Calculations on Be_{Si} in 3C-SiC (F-43m, No. 216) (3C polytype, charge 0, spin 1, about C2v symmetry, nucleus: C with 3 Si at 1.87 Å and 1 Be at 2.11 Å, with the most spin, mean of 2 alike) with r2SCAN on HSE06 geometries yield an atomic spin population (Voronoi partitioning) of 0.436 electrons.

With DFT-HSE06, we obtain for the C_{O}–Mg_{Hf} pair in monoclinic HfO2 (charge 0, spin 1, on the O site with 3 Hf at a mean 2.08 Å, about C1 symmetry, nucleus: Hf with 6 O at 2.03 to 2.28 Å and 1 C at 2.47 Å, 2.47 Å from the atom with the most spin) (remark: the ground state is unsure) an atomic spin population (Voronoi partitioning) of 0.086 electrons, a s-orbital spin population in the atom's PAW sphere of 0.003 electrons, a p-projected spin magnetization within the atom's PAW sphere of 0.005 electrons and a d-orbital spin population in the atom's PAW sphere of 0.059 electrons.